Task: estimate the r2SCAN+rVV10 result for the etch step (*Si)GeCl3 → *SiCl + GeCl2(g) (GeCl2 leaving; once the site has reacted with 2 HCl) on (2×1)-reconstructed Si$_{0.5}$Ge$_{0.5}$(100) surface with each dimer atom terminated by one chlorine atom (Ge site with initial bond lengths Ge–Cl 2.15, 2.15, 2.15 Å and Ge–Si 2.43 Å, 2.15 and 2.43 Å bonds cleaved, 1.22 nm² cell) (remark: includes the strain of a crowded layer; may include the relief of strain in an etched pit; one random arrangement of the alloy).
Answer: zero-point correction to the reaction energy to the separated products -0.04 eV

Task: estimate the r2SCAN+rVV10 result for the reaction InCl3(g) → InCl2* + Cl* (dissociative adsorption; InCl2 goes to the Si rest atom and Cl to the Si adatom) at an adatom and the nearest rest atom (bare Si and bare Si) on clean Si(111)-(2×2) adatom reconstruction (1.54 nm² slab cell).
Answer: change in zero-point energy from the separated reactants to the product 0.05 eV